First-principles data

Crystal & Space group & System & Functional & Mean outward relaxation of the nearest neighbours around the defect [Å] & Largest host-atom relaxation distance [Å] \\
\hline
Ti$_{4}$GeC$_{2}$P & P$\bar{6}$m2, #187 & neutral titanium vacancy defect (VTi) (site 2 of 2), 32-atom cell & r2SCAN & 0.097 & 0.097 \\